Computed values

ZrSnF₆ [P2/c, no. 13]
functional: r2SCAN+rVV10
principal EFG component Vzz at the Zr site: -5.36 ×10²¹ V/m²
EFG asymmetry parameter η at the Zr site: 0.11
unsigned quadrupole coupling constant (QCC) of Zr: 22.8 MHz
position of the highest-frequency peak in the zirconium NQR spectrum: 6.82 MHz
principal EFG component Vzz at the Sn site: -11.7 ×10²¹ V/m²
EFG asymmetry parameter η at the Sn site: 0.27

Zr₄CoRh₃ [Pm, no. 6]
functional: DFT-r2SCAN
principal EFG component Vzz at the Co site: 2.61 ×10²¹ V/m²
EFG asymmetry parameter η at the Co site: 0.56
unsigned quadrupole coupling constant (QCC) of Co: 26.5 MHz
position of the highest-frequency peak in the cobalt NQR spectrum: 5.50 MHz

In₅Sn₂Bi [Pbam, no. 55]
functional: DFT-r2SCAN
principal EFG component Vzz at the Sn site: -6.29 ×10²¹ V/m²
EFG asymmetry parameter η at the Sn site: 0.61
principal EFG component Vzz at the Bi site: 32.8 ×10²¹ V/m²
EFG asymmetry parameter η at the Bi site: 0.85
unsigned quadrupole coupling constant (QCC) of Bi: 334 MHz
position of the highest-frequency peak in the bismuth NQR spectrum: 52.3 MHz

Mg₂ZrAu₃ [P4/mmm, no. 123]
functional: DFT-r2SCAN
principal EFG component Vzz at the Mg site: 0.07 ×10²¹ V/m²
EFG asymmetry parameter η at the Mg site: 0.00
unsigned quadrupole coupling constant (QCC) of Mg: 0.333 MHz
position of the highest-frequency peak in the magnesium NQR spectrum: 0.100 MHz
principal EFG component Vzz at the Zr site: 1.26 ×10²¹ V/m²
EFG asymmetry parameter η at the Zr site: 0.00

YGaSi [P6₃/mmc, no. 194]
functional: DFT-r2SCAN
principal EFG component Vzz at the Ga site: -0.79 ×10²¹ V/m²
EFG asymmetry parameter η at the Ga site: 0.00
unsigned quadrupole coupling constant (QCC) of Ga: 3.28 MHz
position of the highest-frequency peak in the gallium NQR spectrum: 1.64 MHz
principal EFG component Vzz at the Si site: -1.63 ×10²¹ V/m²
EFG asymmetry parameter η at the Si site: 0.00

Cu₃CrS₄ [P4̄3m, no. 215]
functional: DFT-r2SCAN
principal EFG component Vzz at the Cu site: -2.75 ×10²¹ V/m²
EFG asymmetry parameter η at the Cu site: 0.00
unsigned quadrupole coupling constant (QCC) of Cu: 14.7 MHz
position of the highest-frequency peak in the copper NQR spectrum: 7.33 MHz
principal EFG component Vzz at the Cr site: 0.00 ×10²¹ V/m²
principal EFG component Vzz at the S site: -0.32 ×10²¹ V/m²

Zr₂CoRh [Pmc2₁, no. 26]
functional: DFT-r2SCAN
principal EFG component Vzz at the Co site: 2.37 ×10²¹ V/m²
EFG asymmetry parameter η at the Co site: 0.55
unsigned quadrupole coupling constant (QCC) of Co: 24.1 MHz
position of the highest-frequency peak in the cobalt NQR spectrum: 5.00 MHz
principal EFG component Vzz at the Rh site: -7.17 ×10²¹ V/m²
EFG asymmetry parameter η at the Rh site: 0.36

TeBr4 [C2/c]
functional: r2SCAN+rVV10
principal EFG component Vzz at the Te site: -11.1 ×10²¹ V/m²
EFG asymmetry parameter η at the Te site: 0.29

C12H14N2OS [P-1]
functional: r2SCAN+rVV10
principal EFG component Vzz at the O site: -14.7 ×10²¹ V/m²
EFG asymmetry parameter η at the O site: 0.24
unsigned quadrupole coupling constant (QCC) of O: 9.08 MHz
position of the highest-frequency peak in the oxygen NQR spectrum: 2.69 MHz
principal EFG component Vzz at the S site: -21.9 ×10²¹ V/m²
EFG asymmetry parameter η at the S site: 0.83

Fe₃V₂Sb(PO₄)₆ [R3, no. 146]
functional: r2SCAN+U
principal EFG component Vzz at the Sb site: -0.039 ×10²¹ V/m²
EFG asymmetry parameter η at the Sb site: 0.00
unsigned quadrupole coupling constant (QCC) of Sb: 0.510 MHz
position of the highest-frequency peak in the antimony NQR spectrum: 0.153 MHz

BaZnSe2 [Pnma]
functional: r2SCAN+rVV10
principal EFG component Vzz at the Ba site: -3.55 ×10²¹ V/m²
EFG asymmetry parameter η at the Ba site: 0.75
unsigned quadrupole coupling constant (QCC) of Ba: 20.3 MHz
position of the highest-frequency peak in the barium NQR spectrum: 11.0 MHz
principal EFG component Vzz at the Zn site: -5.49 ×10²¹ V/m²
EFG asymmetry parameter η at the Zn site: 0.06

LiCuSe [Pnma]
functional: DFT-r2SCAN
principal EFG component Vzz at the Li site: -0.031 ×10²¹ V/m²
EFG asymmetry parameter η at the Li site: 0.43
unsigned quadrupole coupling constant (QCC) of Li: 0.030 MHz
position of the highest-frequency peak in the lithium NQR spectrum: 0.015 MHz
principal EFG component Vzz at the Cu site: -0.51 ×10²¹ V/m²
EFG asymmetry parameter η at the Cu site: 0.19

AgCuS2 [Pmmm]
functional: DFT-r2SCAN
principal EFG component Vzz at the S site: 4.44 ×10²¹ V/m²
EFG asymmetry parameter η at the S site: 0.60
unsigned quadrupole coupling constant (QCC) of S: 7.45 MHz
position of the highest-frequency peak in the sulfur NQR spectrum: 3.94 MHz

Cs₄U₂V₂O₁₃ [Pmmn, no. 59]
functional: DFT-r2SCAN
principal EFG component Vzz at the U site: 60.1 ×10²¹ V/m²
EFG asymmetry parameter η at the U site: 0.62
principal EFG component Vzz at the V site: 2.49 ×10²¹ V/m²
EFG asymmetry parameter η at the V site: 0.98
unsigned quadrupole coupling constant (QCC) of V: 3.13 MHz
position of the highest-frequency peak in the vanadium NQR spectrum: 0.601 MHz

Nb₃Co₃N [Fd3̄m, no. 227]
functional: DFT-r2SCAN
principal EFG component Vzz at the Nb site: 3.98 ×10²¹ V/m²
EFG asymmetry parameter η at the Nb site: 0.43
unsigned quadrupole coupling constant (QCC) of Nb: 30.8 MHz
position of the highest-frequency peak in the niobium NQR spectrum: 5.06 MHz
principal EFG component Vzz at the N site: -0.56 ×10²¹ V/m²
EFG asymmetry parameter η at the N site: 0.00

Sr₂ZnTeS₅ [Cmc2₁, no. 36]
functional: DFT-r2SCAN
principal EFG component Vzz at the Zn site: 8.33 ×10²¹ V/m²
EFG asymmetry parameter η at the Zn site: 0.25
unsigned quadrupole coupling constant (QCC) of Zn: 24.6 MHz
position of the highest-frequency peak in the zinc NQR spectrum: 7.28 MHz
principal EFG component Vzz at the Te site: -8.56 ×10²¹ V/m²
EFG asymmetry parameter η at the Te site: 0.64